α-cristobalite SiO₂(101) with a single-silanol density of 4.9 nm⁻², band of the antisymmetric C-H stretch of CH3 bonded to Si (6 modes per cell) at the reacting site before the step O-SiMe3* + Sn(NMe2)4 → O-Sn(NMe2)3* + SiMe3(NMe2) (earlier: SiMe3(NMe2) binds at O-H and loses NMe2 as HNMe2), 1.6 nm² cell by DFT-PBEsol => average length of the stretching bonds 1.104 Å